Computed values

compound	symmetry	system	functional	remark	result
W4Mo	R-3m	-	DFT-PBE	-	density of electronic states g(E) within roughly 0.2 eV on either side of the Fermi level 0.454 states/eV per atom
fcc Pd	-	-	LDA (VWN)	-	density of electronic states g(E) within roughly 0.2 eV on either side of the Fermi level 2.119 states/eV per atom; average v_F 2.971 10⁵ m/s
tetragonal Zr2Si	No. 140	(101) surface, t_film = 6.2 Å	DFT-PBEsol	-	density of electronic states g(E) within roughly 0.2 eV on either side of the Fermi level 1.056 states/eV per atom
hexagonal Ge3C	No. 187	-	DFT-r2SCAN	-	density of electronic states g(E) within roughly 0.2 eV on either side of the Fermi level 0.200 states/eV per atom
Si3C	Imm2	(110) surface, 9.7 Å film	DFT (LDA)	-	density of electronic states g(E) within roughly 0.2 eV on either side of the Fermi level 0.161 states/eV per atom
hexagonal RhCo	No. 187	(11-20) surface, t_film = 3.9 Å	DFT-PBEsol	-	density of electronic states g(E) within roughly 0.2 eV on either side of the Fermi level 1.457 states/eV per atom; spin polarisation in the vicinity of the Fermi level -12.64 %; highest spin magnetic moment among all atomic sites 1.978 Bohr magnetons
monoclinic Sn2GeSi	No. 8	(010) surface, t_film = 5.5 Å	rSCAN	doubtful	density of electronic states g(E) within roughly 0.2 eV on either side of the Fermi level 0.464 states/eV per atom
δ′-Ti2N	I41/amd	-	DFT-PBEsol	-	density of electronic states g(E) within roughly 0.2 eV on either side of the Fermi level 0.414 states/eV per atom